Nb3W4Mo [I4/mmm], I4/mmm order with 50% unlike pairs by SCAN+rVV10 (remark: doubtful: it includes the strain energy of another functional's geometry) => energy relative to the P4/mmm order -1.705 meV/atom
Ni2 Ru1 Si5 Ti2 [P4mm] by SevenNet-l3i5 (machine-learned potential) => energy relative to the P4/mmm order 56.85 meV/atom
ordered In0.5Ga0.5As [Imma] by OFR2 (remark: doubtful: it includes the strain energy of another functional's geometry) => energy relative to the P4/mmm order -15.83 meV/atom
LaAg2AlPb [I4mm], I4mm order with 50% unlike pairs by PET-MAD-S 1.6 (machine-learned potential) => energy relative to the P4/mmm order -11.39 meV/atom
Ir4 Mg3 Nb1 [I4/mmm] by HISS (remark: doubtful: it includes the strain energy of another functional's geometry) => energy relative to the P4/mmm order 24.66 meV/atom
Au1 Mg3 Rh4 [Cmmm] by PET-MAD-S 1.6 (machine-learned potential) => energy relative to the P4/mmm order 2.653 meV/atom
C4 Mo1 V3 [Imma] by GFN1-xTB (tight binding) => energy relative to the P4/mmm order -18.34 meV/atom
Al1 Ni9 Sn2 [I4/mmm], ordering with I4/mmm symmetry, 56% of pairs unlike by PET-OMat-S (machine-learned potential) => energy relative to the P4/mmm order 4.498 meV/atom
Co3Ga2Al [I4/mmm], I4/mmm order with 67% unlike pairs by WC (remark: doubtful: it includes the strain energy of another functional's geometry) => energy relative to the P4/mmm order 0.397 meV/atom
ordered In0.5Ga0.5Se [Imma] by HISS (remark: doubtful: it includes the strain energy of another functional's geometry) => energy relative to the P4/mmm order -14.83 meV/atom
ordered Sr0.5Ca0.5Bi3 [Cmmm], ordered variant in Cmmm by r²SCAN (remark: doubtful: it includes the strain energy of another functional's geometry) => energy relative to the P4/mmm order 0.099 meV/atom
Co4 Fe3 Si1 [I4/mmm] by MS-PBEl (remark: doubtful: it includes the strain energy of another functional's geometry) => energy relative to the P4/mmm order 15.15 meV/atom